Simulation summary

r2SCAN meta-GGA run on Zr₃InN₂ (zirconium indium nitride) (P6₃/mmc), P = 16 GPa finished: volumetric strain = -7.602 %
HSE06+D3 run on carbon disulphide (P4₂/mnm), P = 3 GPa finished: volumetric strain = -29.33 %
r2SCAN+rVV10 run on SnMoSe4 (Cm), at 2 GPa finished: volumetric strain = -4.666 %
rev-vdW-DF2 run on ReWSe₄ (rhenium tungsten selenide) (P3̄m1), P = 6 GPa finished: volumetric strain = -8.998 %
HSE06 hybrid DFT run on Ca2HfTiO6 (I4/m), at 6 GPa finished: volumetric strain = -3.097 %
r2SCAN meta-GGA run on Lu₂NBi (P4/nmm), P = 2 GPa finished: volumetric strain = -2.372 %
HSE06 hybrid DFT run on Cs₂BaSrTe₂F₂ (P4mm), P = 4.5 GPa finished: volumetric strain = -12.60 %
r2SCAN meta-GGA run on LaLuCu₂O₆ (lanthanum lutetium copper oxide) (R32), P = 4 GPa finished: volumetric strain = -2.035 %